Simulation summary

Within optB88-vdW, AgCN in P6mm (remark: doubtful: it relaxed to a cell whose proportions differ from the given one's by over 8%) is found to have a volume of 18 Å³/atom. Si3C in C2/m (-1.5% biaxial strain in the (001) plane) was studied in HSE, where its volume equals 15 Å³/atom. NaLuO2 in P63/mmc (-1% uniaxial strain along [1-100]) was studied in GGA-PBEsol, where its volume equals 13 Å³/atom. Mo5WCo2 in P-4m2 was studied in HSE12s (remark: doubtful), where its volume equals 15 Å³/atom. Hf3Se4Te2 in P3m1 was studied in optB88-vdW, where its volume equals 27 Å³/atom. Within sX-LDA, B3PAsSb in P3m1 is found to have a volume of 14 Å³/atom. Within GGA-PBEsol, LiPbTeF in P4/nmm (at 6 GPa) is found to have a volume of 19 Å³/atom. Within OFR2, YScO3 (yttrium scandate) in Imma is found to have a volume of 12 Å³/atom.